Calculated properties

| Crystal | System | Theory | Remark | ΔE_ads (negative for stable adsorption) [eV] | Shift in adsorption energy vs. the clean surface (positive if weaker) [eV] |
|---|---|---|---|---|---|
| N2H4 on the (110) surface of molybdenum precovered with 10.7 oxygen atoms per nm² | A = 1.12 nm² | r2SCAN+rVV10//rev-vdW-DF2 | the same calculation in rev-vdW-DF2 missed its lab check on clean surfaces; the layer has a lower arrangement that the search missed | -2.12 | -0.24 |